Q: What does DFT-PBE give for Ti4AlC3 (P63/mmc)?
A: The crystal density is 4.355 g/cm^3, the mean NN distance is 2.202 Å, the a-axis lattice constant is 3.082 Å, the c-axis length is 23.60 Å and the mean first-shell distance ⟨R⟩ for the Ti site is 2.149 Å.

Q: What does DFT-PBEsol give for Nb₂B (I4/mcm)?
A: The calculated band gap is 0.00 eV.

Task: estimate the PET-MAD-S 1.6 (machine-learned potential) result for Mg3ZnO4 (Pmmm) (-3% uniaxial strain along [100]).
Answer: volume per atom 9.2 Å³ per atom

Q: What does DFT-PBE give for Ga₃AlN₄ (R3̄m) ((0001) biaxial strain, ε = +1.5%)?
A: The calculated band gap is 0.91 eV.
As measured, Al0.25Ga0.75N (alloy) has an optical gap of 4.2 eV (film, nanostructure, 10 K, approximate absorption edge, waveguide layer in GaN quantum dot heterostructure, photoluminescence excitation).